Simulation summary

At the DFT (r2SCAN) level, Sr2ScPt4Al3 in P-4m2 shows a reflectivity at 450 nm of 45 %, a reflectivity at 550 nm of 50 %, a reflectivity at 633 nm of 62 % and a reflectivity at 650 nm of 61 %.
At the DFT (r2SCAN) level, HfNb5Mo6 in Immm shows a reflectivity at 450 nm of 55 %, a reflectivity at 550 nm of 54 %, a reflectivity at 633 nm of 56 % and a reflectivity at 650 nm of 57 %.
At the DFT (r2SCAN) level, MnS2 in Fd-3m shows a reflectivity at 450 nm of 39 %, a reflectivity at 550 nm of 43 %, a reflectivity at 633 nm of 48 % and a reflectivity at 650 nm of 49 %.
At the DFT (r2SCAN) level, Pd5SbAs in P4/mmm shows a reflectivity at 450 nm of 47 %, a reflectivity at 550 nm of 55 %, a reflectivity at 633 nm of 57 % and a reflectivity at 650 nm of 57 %.
According to DFT (r2SCAN), LaY2Mg3Ir2Pd in Amm2 has a reflectivity at 450 nm of 56 %, a reflectivity at 550 nm of 54 %, a reflectivity at 633 nm of 58 % and a reflectivity at 650 nm of 58 %.
According to DFT (r2SCAN), Cu5In in C2/m has a reflectivity at 450 nm of 49 %, a reflectivity at 550 nm of 58 %, a reflectivity at 633 nm of 89 % and a reflectivity at 650 nm of 91 %.
According to DFT (r2SCAN), TiCu2Zn in P4/mmm has a reflectivity at 450 nm of 47 %, a reflectivity at 550 nm of 42 %, a reflectivity at 633 nm of 48 % and a reflectivity at 650 nm of 51 %.
According to r2SCAN+rVV10, SrSnSb in P4/nmm has a reflectivity at 450 nm of 34 %, a reflectivity at 550 nm of 43 %, a reflectivity at 633 nm of 47 % and a reflectivity at 650 nm of 48 %.
According to DFT (r2SCAN), La2Pd4ZnAs3 in P-4m2 has a reflectivity at 450 nm of 41 %, a reflectivity at 550 nm of 40 %, a reflectivity at 633 nm of 47 % and a reflectivity at 650 nm of 47 %.
At the DFT (r2SCAN) level, Pd4CuIn in C2/m shows a reflectivity at 450 nm of 52 %, a reflectivity at 550 nm of 58 %, a reflectivity at 633 nm of 61 % and a reflectivity at 650 nm of 62 %.
According to DFT (r2SCAN), PdAg2Au8 in C2/m has a reflectivity at 450 nm of 49 %, a reflectivity at 550 nm of 58 %, a reflectivity at 633 nm of 67 % and a reflectivity at 650 nm of 69 %.
At the r2SCAN+rVV10 level, Sr3InP in C2/m shows a reflectivity at 450 nm of 37 %, a reflectivity at 550 nm of 41 %, a reflectivity at 633 nm of 41 % and a reflectivity at 650 nm of 41 %.
At the DFT (r2SCAN) level, Sc3AlB4 in Pmmm shows a reflectivity at 450 nm of 41 %, a reflectivity at 550 nm of 42 %, a reflectivity at 633 nm of 42 % and a reflectivity at 650 nm of 42 %.
According to DFT (r2SCAN), Y2ZrRh2 in Immm has a reflectivity at 450 nm of 52 %, a reflectivity at 550 nm of 54 %, a reflectivity at 633 nm of 56 % and a reflectivity at 650 nm of 56 %.
At the DFT (r2SCAN) level, SrAg2In in Pnma shows a reflectivity at 450 nm of 64 %, a reflectivity at 550 nm of 64 %, a reflectivity at 633 nm of 62 % and a reflectivity at 650 nm of 62 %.
At the DFT (r2SCAN) level, Ca5PdIn4 in P4/mmm shows a reflectivity at 450 nm of 52 %, a reflectivity at 550 nm of 57 %, a reflectivity at 633 nm of 70 % and a reflectivity at 650 nm of 70 %.